Computed values

At the DFT-r2SCAN level, O at the N position (O_N) (site 2 of 4) in Sc5InN6 (Pmmm, orthorhombic) (substituted fraction x = 1/12) shows a length of lattice vector a of 3.195 angstrom, a unit-cell edge length b of 4.546 angstrom, a c-axis lattice parameter of 9.557 angstrom, an avg. dopant–NN distance (6 neighbors) of 2.319 angstrom and a volumetric strain based on volume per atom of -0.219 %.

At the DFT-r2SCAN level, Se substituting for Br in RbZn2BO3Br2 (R32) (1 in 8) shows a length of lattice vector a of 4.980 angstrom, a c-axis lattice parameter of 29.64 angstrom, a mean nearest-neighbor distance d_NN of the dopant site of 2.360 angstrom and a volumetric strain based on volume per atom of 0.372 %.